Relaxed structures from a DFT study of the aqueous cleavage of the Ge-O bond of Ge(OH)3-OGe(OH)3 (a cluster model of GeO2) by OH⁻; 2 further explicit waters

They can include metastable forms and fragments. Learned potentials proposed many of the starting structures.

The reactants' complex (2 Ge, 11 H and 10 O atoms, charge -1, singlet), relaxed in B3LYP-D4 in a continuum of water:
23
pbc="F F F"
O 2.051 0.156 -1.716
Ge 0.857 -1.025 -1.162
O 0.99 -2.494 -2.146
O 1.186 -1.631 0.478
O -0.787 -0.374 -1.283
Ge -1.67 0.673 -0.097
O -0.593 1.718 0.748
O -2.676 -0.42 0.891
O -2.935 1.505 -1.06
O -1.151 -2.586 1.639
O 1.238 0.453 2.14
O 1.387 2.571 -0.749
H 1.828 1.078 -1.395
H 0.814 -2.331 -3.087
H -0.284 -2.323 1.249
H 0.531 0.973 1.636
H -2.152 -1.199 1.206
H -2.6 2.326 -1.453
H -0.992 -2.628 2.595
H 1.292 -0.871 1.125
H 2.047 0.982 2.065
H 0.59 2.292 -0.191
H 1.029 3.157 -1.432

The products' complex (2 Ge, 11 H and 10 O atoms, charge -1, singlet), relaxed in B3LYP-D4 in a continuum of water:
23
pbc="F F F"
O -1.373 -1.831 1.669
Ge -1.299 -1.694 -0.11
O -2.437 -3.005 -0.566
O 0.373 -2.188 -0.63
O -1.609 -0.144 -0.788
Ge 1.598 1.275 -0.96
O 1.964 -0.098 0.124
O 1.125 2.679 0.014
O 3.073 1.854 -1.764
O 0.382 0.816 -2.156
O 0.348 0.194 2.471
O -1.307 1.825 0.928
H -0.761 -1.164 2.07
H -2.631 -2.998 -1.517
H 0.629 -3.053 -0.27
H 1.485 -0.916 -0.173
H 0.222 2.521 0.389
H 3.532 1.146 -2.244
H -0.423 0.413 -1.674
H -0.264 0.871 2.106
H 1.012 0.09 1.755
H -1.51 1.082 0.271
H -2.127 2.322 1.057

An intermediate (2 Ge, 11 H and 10 O atoms, charge -1, singlet), relaxed in B3LYP-D4 in a continuum of water:
23
pbc="F F F"
O 0.49 0.36 -2.805
Ge -0.036 -0.968 -1.757
O 1.276 -2.162 -1.565
O -1.364 -1.697 -2.704
O -0.597 -0.429 -0.182
Ge 0.389 -0.359 1.464
O 1.343 -0.2 3.07
O 1.38 1.006 0.767
O -1.186 -0.112 2.333
O 0.982 -2.063 1.142
O 0.442 2.597 -1.238
O -2.172 1.788 -0.521
H 0.514 1.218 -2.301
H 1.64 -2.308 1.812
H -1.651 -2.549 -2.339
H 0.892 -0.668 3.789
H 1.989 1.349 1.44
H -1.918 -0.188 1.702
H 1.369 -2.314 -0.592
H -0.518 2.543 -1.041
H 0.844 2.102 -0.482
H -1.668 0.952 -0.348
H -2.439 2.101 0.356
